Computed values

| formula | symmetry | functional | result |
|---|---|---|---|
| Sc₄Ru₇Ge₆ | Im-3m, cubic | PBEsol | full-QHA αV/3 at 300 K (PBEsol) 9.7 ppm/K; PBEsol percentage of the other modes' thermal expansion cancelled at 300 K by phonons that stiffen on expansion 0.0 % |
| LaMgSiAs | P-3m1, trigonal | a learned potential, on a structure that the potential relaxed and DFT didn't | volume after relaxation with a machine-learning interatomic potential instead of DFT 22.79 Å^3/atom; energy of formation ΔEf from a machine-learned interatomic potential at the geometry optimized with that potential rather than DFT -0.974 eV per atom; MLIP energy above competing phases (MLIP-relaxed structure, no DFT relaxation) -13 meV/atom |
| Sr2ScAsO6 | P-3m1 | r2SCAN | ε∞ 3.89; minimum optical phonon frequency at q = 0 -101 cm-1; highest optical phonon frequency for q → 0 including the nonanalytic term 863 cm-1 |
| LaPd3S4 | Pm-3n | r2SCAN | orientationally averaged coefficient of linear thermal expansion αL at 300 K from fully quasiharmonic r²SCAN calculations 9.0 ppm/K; proportion of the positive part of the thermal expansion coefficient α at 300 K cancelled by phonons with Grüneisen parameter γ < 0, from the r2SCAN functional 1 % |